BCu2GaS4(100) surface [I-4, #82], 5.1 Å film | PBE+D3(BJ) | E_vac − E_VBM 5.61 eV
ordered PbS0.5Se0.5(110) surface [P4/mmm, #123], 12.0 Å film | DFT-PBEsol | E_vac − E_VBM 4.42 eV
InTe [R3m], sheet, 1 layer | r²SCAN+D3(BJ) | E_vac − E_VBM 5.71 eV
GeSe2, neutral Se-on-Ge antisite in a sheet, 36-atom cell | DFT-HSE06 | E_vac − E_VBM 5.62 eV